DFT results

Q: What does DFT (r2SCAN) give for K₄NbSe₄F [P-43m, No. 215]?
A: The crystal density is 2.95 g/cm³, the formation energy with respect to competing phases is 47 meV/atom and the atomisation energy per atom is 3.69 eV atom⁻¹.

Task: estimate the DFT (r2SCAN) result for Rb2MoO3(SeO3) [Pnma].
Answer: crystal density 4.20 g/cm³, formation energy with respect to competing phases -13 meV/atom and atomisation energy per atom 4.52 eV atom⁻¹

Task: estimate the DFT (r2SCAN) result for ScZr3S6 [C2/m].
Answer: crystal density 4.11 g/cm³, formation energy with respect to competing phases 13 meV/atom, atomisation energy per atom 5.82 eV atom⁻¹ and density of states at the Fermi level 0.54 per eV per atom

Task: estimate the DFT (r2SCAN) result for ZrBeB [P-6m2, No. 187].
Answer: crystal density 5.23 g/cm³, formation energy with respect to competing phases 19 meV/atom, atomisation energy per atom 5.86 eV atom⁻¹ and density of states at the Fermi level 0.35 per eV per atom

Q: What does DFT (r2SCAN) give for BaGa₂O₄ [I-4, No. 82]?
A: The crystal density is 4.89 g/cm³ and the atomisation energy per atom is 5.12 eV atom⁻¹.

Task: estimate the r²SCAN+rVV10 result for LiCaP [P6₃/mmc, No. 194].
Answer: crystal density 2.27 g/cm³, formation energy with respect to competing phases 28 meV/atom and atomisation energy per atom 3.65 eV atom⁻¹

Q: What does DFT (PBEsol) give for Ti₂SiC [P6₃/mmc, No. 194]?
A: The crystal density is 4.48 g/cm³ and the density of states at the Fermi level is 0.38 per eV per atom.

Q: What does r²SCAN+rVV10 give for NiPdSb2 [P-3m1]?
A: The crystal density is 9.12 g/cm³, the atomisation energy per atom is 4.09 eV atom⁻¹ and the density of states at the Fermi level is 0.389 per eV per atom.

Task: estimate the DFT (r2SCAN) result for B1 InN.
Answer: crystal density 8.48 g/cm³, formation energy with respect to competing phases 169 meV/atom and atomisation energy per atom 3.52 eV atom⁻¹
Measurements on InN (P63mc) find a cohesive energy of 3.86 eV per atom (heats of formation). Measurements on InN (wurtzite, P63mc) find a density of 6.88 g/cm³ (300 K).

Task: estimate the DFT (r2SCAN) result for Y5PdTe4 [R-3m].
Answer: crystal density 6.16 g/cm³, formation energy with respect to competing phases 39 meV/atom, atomisation energy per atom 4.77 eV atom⁻¹ and density of states at the Fermi level 0.56 per eV per atom

Q: What does DFT (r2SCAN) give for Na₂CuTaO₄ [P2/c, No. 13]?
A: The crystal density is 5.82 g/cm³ and the atomisation energy per atom is 5.36 eV atom⁻¹.

Q: What does DFT (r2SCAN) give for LiMgZnAl [F-43m, No. 216] (no spin)?
A: The crystal density is 3.20 g/cm³ and the density of states at the Fermi level is 0.198 per eV per atom.

Task: estimate the r²SCAN+D4 result for PtI₂ [P2₁/c, No. 14].
Answer: crystal density 7.67 g/cm³ and formation energy with respect to competing phases 46 meV/atom

Task: estimate the DFT (r2SCAN) result for RuGe [Pm-3m].
Answer: crystal density 10.58 g/cm³, formation energy with respect to competing phases 59 meV/atom, atomisation energy per atom 5.29 eV atom⁻¹ and density of states at the Fermi level 0.20 per eV per atom

Q: What does DFT (r2SCAN) give for RbCr₃As₃ [P2₁/m, No. 11]?
A: The crystal density is 4.63 g/cm³, the formation energy with respect to competing phases is 132 meV/atom, the atomisation energy per atom is 3.14 eV atom⁻¹ and the density of states at the Fermi level is 0.29 per eV per atom.

Q: What does DFT (PBEsol) give for Cs₂Li₂ZrTe₄ [C2/m, No. 12]?
A: The crystal density is 5.05 g/cm³.